| compound | symmetry | case | functional | remark | result |
|---|---|---|---|---|---|
| Pca21-phase Hf<sub>0.5</sub>Zr<sub>0.5</sub>O<sub>2</sub> doped with 3.12% Gd and 3.12% Ga (cation-site basis) and containing 1.56% compensating O vacancies (O-site basis) | - | fully relaxed Hf<sub>15</sub>Zr<sub>15</sub>GdGaO<sub>63</sub> supercell, one special quasi-random structure | r²SCAN+rVV10 | - | mean Bader charge on Gd atoms 2.21 e; mean Bader charge on Hf atoms 2.73 e; mean Bader charge on Zr atoms 2.68 e; mean Bader charge on Ga atoms 1.99 e; mean Bader charge on O atoms -1.36 e |
| bond scission in CCN* to give CN* and a carbon adatom on the Ru/Si-terminated (110) facet of RuSi in its CsCl-type phase | - | - | harmonic transition-state theory on RPBE//rev-vdW-DF2 | - | log₁₀ of the forward rate constant k<sub>f</sub> (s⁻¹) at 200 °C -2.4; log₁₀ of the forward rate constant k<sub>f</sub> (s⁻¹) at 300 °C 0.2; log₁₀ of the forward rate constant k<sub>f</sub> (s⁻¹) at 400 °C 2.1; log10 of the reverse reaction rate per site in s⁻¹ at unit coverages and 300 °C 5.5 |
| pair of neutral V and Ni atoms in vacuum | - | lowest-energy electronic state found | scalar-relativistic r²SCAN | - | E<sub>HOMO</sub> at R = 0.2 Å -4.21 eV; E<sub>HOMO</sub> at R = 0.25 Å -4.79 eV; E<sub>HOMO</sub> at R = 0.3 Å -4.46 eV; E<sub>HOMO</sub> at R = 0.35 Å -5.17 eV; E<sub>HOMO</sub> at R = 0.4 Å -5.23 eV; E<sub>HOMO</sub> at R = 0.45 Å -4.84 eV |
| gas-phase reaction WH5 → WH4 + H | - | - | ωB97M-V//PBE0-D3(BJ) | not checked against measurements | BDE_298 223.4 kJ/mol; reaction Gibbs energy, Δ<sub>r</sub>G, at T = 298 K and p = 1 bar 196 kJ/mol; reaction Gibbs energy, Δ<sub>r</sub>G, at T = 500 K and p = 1 bar 176 kJ/mol; reaction Gibbs energy, Δ<sub>r</sub>G, at T = 700 K and p = 1 bar 155 kJ/mol |
| gas-phase reaction Al(CH3CH(CH3)O)(CH3)2 + HOSiH2OSiH2OH → Al(OSiH2OSiH2OH)(CH3)2 + CH3CH(CH3)OH | - | second reactant: a molecular model of a pair of neighbouring silanols; surface modeled: silica | ωB97X-D3(BJ) | the new group bends back onto the metal, which a surface may not allow | r_Al–O (new bond in product 1) 1.75 Å; Al-O Mayer BO (bond formed, product 1) 0.94; Hirshfeld charge of Al in the first product 0.52 e |
| amorphous In-Ga-Zn oxide (In:Ga:Zn = 2:1:1) | - | Zn atom (bonded to 4 O; 3.13 Å from the defect) at an O vacancy holding two H (charge +2; as one H on metal and a hydroxyl; the missing O was bonded to 2 Ga and 1 Zn; nearest metals Ga at 1.8 Å, Ga at 1.9 Å, Zn at 2.1 Å, Ga at 2.5 Å and Ga at 3.7 Å) | r2SCAN | such values missed their lab check; a learned potential made the glass | nuclear quadrupole coupling constant C_Q of ⁶⁷Zn -28.2 MHz; EFG tensor asymmetry 0.81 |
| C | Fd-3m | Sc<sub>C</sub> | r2SCAN | - | net atomic charge of Sc from Bader analysis, defect charge state +2 1.53 e; net atomic charge of Sc from Bader analysis, defect charge state +1 1.48 e; net atomic charge of Sc from Bader analysis, defect charge state 0 1.46 e; net atomic charge of Sc from Bader analysis, defect charge state -1 1.44 e |
| gas-phase dissociative ionization e⁻ + BMe(AsH3) → BMe⁺ + AsH3 + 2 e⁻ | - | - | B2GP-PLYP-D3(BJ)//ωB97X-D3(BJ) | not checked against measurements; a ground state's spin is unsure | thermodynamic threshold energy at 0 K 8.68 eV |
| zinc-blende AlAs | F-43m | As<sub>Al</sub>, charge 0, atom: As with 4 As at 2.59 to 2.61 Å, part of the defect | r²SCAN ΔSCF | such values missed their lab check; less sure, as charge may have moved towards the hole | ΔBE(As 3d) vs. defect-free bulk 1.04 eV; final-state relaxation contribution to the As 3d BE shift from the perfect-lattice value -0.32 eV |
| freestanding 1T-SnS<sub>2</sub> monolayer with one N adatom | - | - | r²SCAN+rVV10 with spin–orbit coupling | the same atoms are lower as another defect; such values missed their lab check | (2+/+) defect level above the top of the valence band -0.26 eV; (2+/+) defect level below the bottom of the conduction band 2.21 eV; vacuum-aligned ε(+2/+1) -7.37 eV; (+/0) defect level above the top of the valence band 0.57 eV; (+/0) defect level below the bottom of the conduction band 1.38 eV; vacuum-aligned ε(+1/0) -6.54 eV |
| a-InGaZnO<sub>4</sub> model prepared by cooling at 270 K/ps | - | In atom (bonded to 5 O and 1 H; to 5 O without the defect; 1.91 Å from the defect) at an O vacancy holding one H (charge -1; as H on metal; the missing O was bonded to 2 In and 2 Zn; nearest metals Zn at 1.9 Å, In at 2.0 Å, In at 2.5 Å, Zn at 2.8 Å and In at 3.5 Å) | LAK on r²SCAN geometries | such values missed their lab check, which had only other elements; a learned potential made the glass; metals trap two of the electrons, and in HSE06 such forms are almost never as stable as charge +1; includes a lasting rearrangement of the glass | C_Q(¹¹⁵In) 233 MHz |
| polar dissociation of an isolated Mg(OAc)<sub>2</sub> molecule to Mg(OAc)⁺ and OAc⁻ by electron impact | - | - | PBE0-D3(BJ)//ωB97X-D3(BJ) | not checked against measurements | thermodynamic threshold energy at 0 K 9.09 eV |
| Si(001)-(2×1):H with a single P atom directly beneath the reaction site | - | reaction SiCl2(g) + H* → SiHCl2* (insertion in a surface bond) at a surface Si atom, 2.36 nm² supercell | transition-state theory on rev-vdW-DF2//r²SCAN+rVV10 | not checked against measurements; a barrierless path may exist; its electronic state is in doubt; other bonds change too | common logarithm of the barrier-crossing frequency per free site, in s⁻¹, from the gas at 1 Torr and 400 °C 3.6; common logarithm of the barrier-crossing frequency per free site, in s⁻¹, from the gas at 1 Torr and 600 °C 3.2; common logarithm of the barrier-crossing frequency per free site, in s⁻¹, from the gas at 1 Torr and 800 °C 3.0; common logarithm of the barrier-crossing frequency per free site, in s⁻¹, from the gas at 1 Torr and 1000 °C 2.9 |
| ferroelectric orthorhombic HfO<sub>2</sub> | - | F<sub>O</sub>-V<sub>O</sub>, lowest formation energy configuration for each q | r2SCAN | not checked against measurements | lowest eigenvalue of the elastic dipole tensor in charge state +1, with the Fermi level at the VBM (positive for lattice expansion) -6.2 eV; middle principal elastic dipole moment at charge +1, Fermi level at VBM (sign convention: positive expands the crystal) -3.1 eV; largest eigenvalue of the defect force-dipole tensor at charge +1, with the Fermi level at the valence band edge (positive when the defect expands the lattice) 2.2 eV |
| a-Al<sub>2</sub>O<sub>3</sub> (7.2 F/nm²) | - | O atom (bonded to H and C, and to Al of the surface) of intact adsorbed EtOH, coverage = 0.90/nm2 | HSE06 ΔSCF on r²SCAN+rVV10 geometries | not checked against measurements; one small patch, and a learned potential made the glass; the surface is metastable, as it has a lower form | core-level O 1s binding-energy shift (relative to O bonded to H and C in gaseous EtOH) 2.33 eV |
| SiOCH model surface of methylated a-SiO<sub>2</sub> (2.8 Si-CH<sub>3</sub>/nm², 1.4 OH/nm²) | - | pivalic acid adsorbed, surface cell area 1.45 nm² | r²SCAN+rVV10 | not checked against measurements; one patch of a glass that a learned potential made; the slab may have a lower form | non-dissociative adsorption energy (negative if bound) -0.90 eV |
| wet-etch step in which aqueous HF<sub>2</sub>⁻ breaks the Ge-Si bond of the SiGe cluster model GeH(GeH<sub>3</sub>)(SiH<sub>3</sub>)-SiH<sub>3</sub> | - | with 3 extra water molecules treated explicitly, 1 mol L⁻¹ etchant, direct pathway involving no adduct | LC-ωPBE-D3(BJ)/SMD//B3LYP-D4 | this method missed its lab check; the change with temperature is unreliable; ωB97M-V's barriers for Ge and SiGe are far above those from measured etch rates | per-bond log10 TST rate (rate in s⁻¹) for 1 M etchant at T = 80 °C -15.5 |
| the gas-phase ion-pair formation e⁻ + GeH2Br2 → GeHBr2⁺ + H⁻ + e⁻ | - | - | r²SCAN-D4//ωB97X-D3(BJ) | not checked against measurements | thermodynamic threshold energy at 0 K 10.53 eV |
| Pca2₁ Hf<sub>0.5</sub>Zr<sub>0.5</sub>O<sub>2</sub> with 6.25% Cd on cation sites, compensated by vacancies on 3.12% of O sites | - | at zero stress, single quasirandom Hf<sub>15</sub>Zr<sub>15</sub>Cd<sub>2</sub>O<sub>62</sub> supercell without domain walls, tensor axes: 1 long axis, 3 along P (P = 0 in fluorite) | PBEsol | not checked against measurements | C44 75 GPa; C55 74 GPa; C66 104 GPa |
| the reaction Ru(OH)F4* + H* → RuF4* + H2O* on Ru(0001) | - | - | RPBE//rev-vdW-DF2 | this method puts whole depositions too far uphill | energy of reaction with all species adsorbed separately 0.27 eV |
| parallel bilayer of BN in Ab Ab stacking | - | 8 GPa pressure applied perpendicular to the layers, first letter is the lowest site, anion sites in capitals | LDA | not checked against measurements | energy (enthalpy) relative to Ab Bc stacking 102.81 meV per unit cell; van der Waals gap (distance between facing atomic planes) 3.102 Å |
| the aqueous equilibrium [Sb(OH)4]⁻ + C2H4O2 ⇌ [Sb(C2H3O2)(OH)3]⁻ + H2O | - | ligand, in any protonation state: acetate | r²SCAN-D4/SMD//B3LYP-D4 with no outer waters | not checked against measurements, and ωB97M-V/SMD's mean absolute error on binding constants is 8.1 log units | logarithmic equilibrium constant log K at 25 °C 7.8 |
| Cu(111) slab with a single In-for-Cu substitution at 2.1 Å depth | - | - | rev-vdW-DF2 | - | Δz of In from the topmost clean-surface atoms (positive outward) -1.97 Å; In displacement from the ideal lattice site 0.09 Å; d<sub>min</sub>(In–Cu) 2.61 Å; net Bader charge of In 0.40 e; maximum displacement of the host atoms 0.22 Å |
| zinc-blende SiGe | F-43m | Ga on Si's site next to a vacancy of Si, an ordered alloy, net spin 0 μB at charge +1 and 1 μB at charge 0 | HSE06 | the same atoms are lower as another defect | (+/0) defect level above the top of the valence band 0.10 eV; (+/0) defect level below the bottom of the conduction band 0.99 eV |